K₂ZrSnSe₄ in P2/m, monoclinic; r2SCAN+rVV10; formation energy: -1.31 eV/atom
TiIrAu in C2/m, monoclinic; r2SCAN; electrons per atom (filled shells, Ti 3d): 2.9; band centre from the Fermi level (filled shells, Ti 3d): -2.57 eV; electrons per atom (filled shells, Ir 5d): 7.9; band centre from the Fermi level (filled shells, Ir 5d): -3.44 eV; electrons per atom (filled shells, Au 5d): 9.6; band centre from the Fermi level (filled shells, Au 5d): -5.00 eV
Sr₆RhIr in C2/m, monoclinic; r2SCAN+rVV10; permittivity at 633 nm (ε1): -3.6; permittivity at 633 nm (ε2): 11
SrHfTe₃ in C2/m, monoclinic; r2SCAN+rVV10; field gradient Vzz (Hf): -4.89 ×10²¹ V/m²; field gradient's asymmetry (Hf): 0.64; quadrupole coupling size (Hf): 399 MHz; highest NQR line (Hf): 81.7 MHz
TlYSnBr₆ in P-31c, trigonal; r2SCAN+rVV10; distance to the next valence band: 0.25 eV
Na₂Cu₂TeO₆ in C2/m, monoclinic; r2SCAN+U; calculated band gap: 2.29 eV
Ru₇B₃ in P6₃mc, hexagonal; r2SCAN; interband ε2 (0.5 eV): 175; interband ε2 (0.75 eV): 99; interband ε2 (1 eV): 82; interband ε2 (1.25 eV): 64; interband ε2 (1.5 eV): 57; interband ε2 (2 eV): 28
La₆SiAs₂Se₃ in C2/m, monoclinic; r2SCAN+rVV10; width of hyperbolic range: 0.00 eV; mean interband ε2 from 800 to 2500 nm: 2.3
CaZnGa₂Al in I-4m2, tetragonal; r2SCAN; resistivity times mean free path along worst axis: 39.8 ×10⁻¹⁶ Ω m²
Ca₄CuIn₁₂ in Im-3m, cubic; r2SCAN; interband ε2 (3 eV): 6.6; interband ε2 (5 eV): 4.9
ordered Zr₁.₅Ti₀.₅Bi in Immm, orthorhombic; r2SCAN; mean Bader basin volume (Zr): 18.9 Å³; mean Bader basin volume (Ti): 15.0 Å³; mean Bader basin volume (Bi): 33.0 Å³
FePdPt₂ in P4/mmm, tetragonal; r2SCAN; states at Fermi level with spin-orbit coupling: 0.70 per eV per atom